Simulation summary

According to r²SCAN, Mg2CaSb2 in P-3m1 has a formation energy per atom of -0.9 eV/atom.
According to r2SCAN+rVV10, hexagonal GaInO3(21-30) has a surface energy per unit area of 1.6 J m-2.
At the HSE06, of the electrons alone, at long wavelengths level, HfGe2O6 in C2/c shows a birefringence magnitude of 0.046 and a refraction index of 1.741.
According to Boltzmann equation in the hybrid HSE06, Sc3BiS6 in P21/m (temperature: 300) has a HSE06-BTE ⟨κl⟩ at room temperature of 1.66 W/m-K, a lattice thermal conductivity along the least conductive direction at room temperature (BTE, HSE06) of 1.02 W/m-K, a ratio of largest to smallest principal lattice thermal conductivity at room temperature from the phonon Boltzmann equation at the HSE06 level of 2.48, an average phonon linewidth-to-frequency ratio at room temperature from the Boltzmann transport equation with HSE06 of 3.05 % and a coherence fraction κC/κL at room temperature (HSE06, BTE) of 23.86 %.
At the r2SCAN+U level, NiLi2O3 in C2/m shows a κph,a (300 K, r2SCAN+U BTE) of 15.53 W/m-K, a lattice thermal conductivity along the b axis at room temperature (BTE, r2SCAN+U) of 13.98 W/m-K, a r²SCAN+U Boltzmann transport lattice thermal conductivity κ_lat along [001] at room temperature of 8.88 W/m-K, a largest principal value of the r2SCAN+U BTE lattice thermal conductivity tensor at room temperature of 15.53 W/m-K, a phonon mean free path at 50% cumulative lattice thermal conductivity at room temperature (BTE, r2SCAN+U) of 25.2 nm and an average lattice thermal conductivity of the isotopically pure crystal at room temperature (BTE, r2SCAN+U) of 12.76 W/m-K.
At the Meep, on r2SCAN level, GaSc3O in Pm-3m shows a wire-grid PER at 193 nm of 11.4 dB and a wire-grid transmittance T at λ = 193 nm of 28 %.
At the r²SCAN level, V4FeGa in C2/m shows a formation energy per atom of -0.1 eV/atom.
According to r2SCAN with independent particles and HSE06's gap, at 589 nm, Y3VO6 in Ibca has a birefringence Δn at 589 nm for a photon energy below the direct gap of 0.012 and a sub-direct-gap refractive index n(589 nm) of 1.94.
According to r2SCAN+D4, 2H-tungsten diselenide in P63/mmc has an exfoliation energy (E_exf) of 20.7 meV/Å².
At the r²SCAN level, GaZn2CuS4 in I-42m shows a κL along a at room temperature (BTE, r2SCAN) of 15.86 W/m-K, a lattice thermal cond. κ_latt ∥ b (T = 300 K, r2SCAN, Boltzmann eq.) of 15.86 W/m-K, a c-axis lattice thermal conductivity at room temperature from the Boltzmann transport equation with r2SCAN of 16.58 W/m-K, a thermal-conductivity-weighted median phonon mean free path at room temperature from r2SCAN BTE calculations of 310.2 nm, a r2SCAN-BTE orientationally averaged lattice thermal conductivity at room temperature in the isotopically pure limit of 16.34 W/m-K and a relative weight of four-phonon processes in the scattering of heat-conducting phonons at room temperature (r2SCAN Boltzmann transport) of 14.8 %.
According to HSE, La4SrSi3O13 in P63 has a calculated minimum direct band gap of 6.47 eV.
According to HSE, Fe4SrBaO8 in P-31m (remark: without scattering by spins) has a HSE06 lattice thermal conductivity in the a direction at room temperature from the phonon BTE of 1.47 W/m-K, a κph,b (300 K, HSE06 BTE) of 1.47 W/m-K, a lattice thermal conductivity along the c axis at room temperature (BTE, HSE06) of 1.11 W/m-K, a κL,avg (300 K, isotopically pure, BTE, HSE06) of 1.35 W/m-K and a lattice thermal conductivity (LTC) along the highest-LTC direction, HSE06-BTE, 300 K of 1.47 W/m-K.